{"formula": "KNa4Ba", "sg": "No. 187", "xc": "DFT-PBEsol", "atomic volume [Å³ per atom]": 44.9}
{"formula": "ordered TaW0.5Mo0.5S4", "sg": "No. 25", "case": "neutral Ta vacancy (site 2 of 2), 24-atom supercell, elemental reference states", "xc": "MACE-MPA-0 (machine-learned potential)", "remark": "doubtful: it includes the strain energy of another functional's geometry", "E_f [eV]": 5.94}
{"formula": "SbSeI", "sg": "No. 62", "case": "Se-site P, 1/8 substitution", "xc": "PBE+D3(BJ)", "unit cell dimension a [angstrom]": 8.640, "unit-cell parameter b [angstrom]": 4.068, "lattice parameter c [angstrom]": 10.39, "⟨d_NN⟩ (dopant site, 3-fold coordination) [angstrom]": 2.623, "relative variation of the volume per atom [%]": -1.052}
{"formula": "ordered SnS0.5Se0.5", "sg": "No. 38", "case": "free-standing 2D crystal, layer number N = 1", "xc": "SevenNet-0 (machine-learned potential)", "remark": "doubtful: it includes the strain energy of another functional's geometry", "E_form [eV per atom]": -0.40}
{"formula": "YScSi2O7", "sg": "No. 5", "case": "neutral O vacancy (site 2 of 4), calculated in a cell of 33 atoms", "xc": "DFT-PBE", "maximum host-atom displacement Δr_max [angstrom]": 0.195}
{"formula": "wurtzite HgTe", "case": "(10-10) surface, thickness t = 15.9 Å", "xc": "CHGNet 0.3.0 (machine-learned potential)", "surface formation energy [J m⁻²]": 0.01}
{"formula": "Cd2ZnTe3", "sg": "No. 44", "case": "(100) surface, thickness t = 8.9 Å", "xc": "DFT-PBE", "ionization energy [eV]": 5.25}
{"formula": "AlInO3", "sg": "No. 194", "case": "(10-10) surface, thickness t = 5.6 Å", "xc": "DFT-PBEsol", "surface formation energy [J m⁻²]": 0.94}
{"formula": "NbCoPb", "sg": "No. 216", "xc": "DFT-PBEsol", "frequency of the lowest Γ-point optical mode (negative values denote imaginary frequencies) [cm⁻¹]": 182.2}
{"formula": "marcasite-type CoTe2", "xc": "hybrid DFT (HSE06)", "largest local spin magnetic moment μ_spin [μ_B]": 1.372}
{"formula": "FeTi2S2Se2", "sg": "No. 12", "case": "(001) surface, thickness t = 15.7 Å", "xc": "DFT-PBE", "remark": "doubtful: it includes the strain energy of another functional's geometry", "surface formation energy [J m⁻²]": 1.14}
{"formula": "θ-TaN", "sg": "P-6m2", "case": "(11-20) surface, 8.9 Å film", "xc": "DFT-PBE", "work function φ [eV]": 4.45, "expt.": "TaN (phase not stated): work function = 4.3 eV (film, approximate, gate metal)"}